First-principles data

Compound, Space group, Functional, Remark, Result
Hf2ZrInB (hafnium zirconium indium boride), No. 123, r²SCAN, -, elastic constant C11 290 GPa; elastic constant C12 49.9 GPa; elastic constant C13 47.4 GPa; elastic constant C33 280 GPa; elastic constant C44 74.5 GPa; elastic constant C66 81.7 GPa
Na3FeO3 (sodium iron oxide), No. 9, r²SCAN+U, -, elastic constant C11 93.0 GPa; elastic constant C12 45.0 GPa; elastic constant C13 44.5 GPa; elastic constant C22 85.3 GPa; elastic constant C23 35.3 GPa; elastic constant C33 118 GPa
Mg2ScCr3Se8 (magnesium scandium chromium selenide), No. 166, r²SCAN, -, elastic constant C11 111 GPa; elastic constant C12 48.2 GPa; elastic constant C13 45.1 GPa; elastic constant C33 114 GPa; elastic constant C44 22.1 GPa; elastic constant C14 8.9 GPa
Nb2O5, P1, r²SCAN, -, elastic constant C44 44.5 GPa; elastic constant C55 48.4 GPa; elastic constant C66 48.3 GPa; elastic constant C14 -1.1 GPa; elastic constant C15 1.5 GPa; elastic constant C16 -1.8 GPa
Na5GdMo4O16 (sodium gadolinium molybdenum oxide), No. 88, r²SCAN, -, elastic constant C16 -6.6 GPa
TiNb2Ru5B2, P4/mbm, r²SCAN, -, elastic constant C11 478 GPa; elastic constant C12 198 GPa; elastic constant C13 160 GPa; elastic constant C33 522 GPa; elastic constant C44 151 GPa; elastic constant C66 169 GPa
Cs-Pd-Bi compound Cs2PdBi2, No. 63, r²SCAN+rVV10, -, elastic constant C44 8.1 GPa; elastic constant C55 7.2 GPa; elastic constant C66 11.1 GPa
Yb, No. 194, r²SCAN, elastically unstable, elastic constant C11 25.1 GPa; elastic constant C12 27.7 GPa; elastic constant C13 3.0 GPa; elastic constant C33 55.9 GPa; elastic constant C44 8.3 GPa
Ba-Rh-Ga compound Ba2Rh2Ga, No. 166, r²SCAN+rVV10, elastically unstable, elastic constant C11 72.5 GPa; elastic constant C12 18.4 GPa; elastic constant C13 5.0 GPa; elastic constant C33 28.7 GPa; elastic constant C44 -1.7 GPa; elastic constant C14 0.5 GPa
Sc-Pt compound ScPt, No. 62, r²SCAN, -, elastic constant C44 45.5 GPa; elastic constant C55 40.2 GPa; elastic constant C66 58.3 GPa
Ag5As, Amm2, r²SCAN, -, elastic constant C44 15.4 GPa; elastic constant C55 17.2 GPa; elastic constant C66 15.6 GPa
Cs5CuO2Se, No. 123, r²SCAN+rVV10, -, elastic constant C11 40.6 GPa; elastic constant C12 9.6 GPa; elastic constant C13 16.7 GPa; elastic constant C33 45.2 GPa; elastic constant C44 5.8 GPa; elastic constant C66 6.0 GPa
Mn3FeCr8O16 (manganese iron chromium oxide), No. 8, r²SCAN+U, -, elastic constant C46 -21.3 GPa
ordered Ba0.5Ca1.5Zn, No. 99, r²SCAN, -, elastic constant C11 45.5 GPa; elastic constant C12 10.0 GPa; elastic constant C13 14.4 GPa; elastic constant C33 36.9 GPa; elastic constant C44 12.3 GPa; elastic constant C66 19.0 GPa
quadruple perovskite HoCu3Fe4O12, -, r²SCAN+U, -, elastic constant C11 345 GPa; elastic constant C12 146 GPa; elastic constant C44 104 GPa
Ni-Pd-Zn compound NiPd6Zn2, No. 69, r²SCAN, -, elastic constant C44 87.8 GPa; elastic constant C55 60.2 GPa; elastic constant C66 92.1 GPa
Y3Rh4Ge4 (yttrium rhodium germanide), No. 71, r²SCAN, -, elastic constant C44 46.9 GPa; elastic constant C55 69.4 GPa; elastic constant C66 82.2 GPa
Ca2Ni3CuAs4 (calcium nickel copper arsenide), No. 115, r²SCAN, -, elastic constant C11 156 GPa; elastic constant C12 67.5 GPa; elastic constant C13 81.7 GPa; elastic constant C33 170 GPa; elastic constant C44 51.9 GPa; elastic constant C66 34.0 GPa
HfZr4N4 (hafnium zirconium nitride), No. 87, r²SCAN, -, elastic constant C16 3.6 GPa
Sc-Ga-Al compound Sc5Ga5Al2, No. 12, r²SCAN, -, elastic constant C46 -7.1 GPa
Bi2Sn3Te2S4, R-3m, r²SCAN+rVV10, -, elastic constant C11 87.6 GPa; elastic constant C12 23.8 GPa; elastic constant C13 25.0 GPa; elastic constant C33 47.3 GPa; elastic constant C44 21.9 GPa; elastic constant C14 -10.1 GPa
Sr-Mg-Zn compound SrMg8Zn4, No. 139, r²SCAN, -, elastic constant C11 101 GPa; elastic constant C12 14.9 GPa; elastic constant C13 23.6 GPa; elastic constant C33 88.2 GPa; elastic constant C44 26.4 GPa; elastic constant C66 32.9 GPa
Li3CuB3O7, P-1, r²SCAN, -, elastic constant C45 13.1 GPa; elastic constant C46 -4.3 GPa; elastic constant C56 -2.2 GPa
C6H8CuIN2, P21/c, r²SCAN+rVV10, -, elastic constant C11 95.0 GPa; elastic constant C12 13.3 GPa; elastic constant C13 8.3 GPa; elastic constant C22 21.6 GPa; elastic constant C23 10.4 GPa; elastic constant C33 26.3 GPa